DFT results

Nb3Os2CuSn3 [Imm2] / r2SCAN / magnetic moment per atom: 0.00 μB per atom
ThAu4Pb [F-43m, no. 216], (211)-oriented surface / r2SCAN / surface energy σ: 0.80 J/m^2